DFT results

clean Mo(110) surface versus an a-SiO2 surface with 4.1 OH groups per nm², initial uptake of MoO2Br2 after the inhibitor acetylacetone (enol) (100 Pa; a full layer wherever it stays), 10 Pa precursor partial pressure / transition-state theory on r²SCAN+rVV10 (no better than guessing on published processes) (remark: this method missed its lab check on sticking probabilities; first steps on ideal surfaces, not a film's selectivity; one patch of a glass that a learned potential made; the limits are for a further step that takes 1 s or no time; the slab has a lower form; this approach missed its lab check on selectivity; uptake on Mo(110) is rough) / log10 uptake-rate ratio, Mo(110) over SiO2, at 250 °C (lower bound) -0.6 / log10 uptake-rate ratio, Mo(110) over SiO2, at 400 °C (lower bound) -3.0 / log10 uptake-rate ratio, Mo(110) over SiO2, at 550 °C (lower bound) -4.9 / upper limit of the log10 uptake-rate ratio Mo(110)/SiO2 at 250 °C 1.9 / upper limit of the log10 uptake-rate ratio Mo(110)/SiO2 at 400 °C 1.7 / upper limit of the log10 uptake-rate ratio Mo(110)/SiO2 at 550 °C 1.4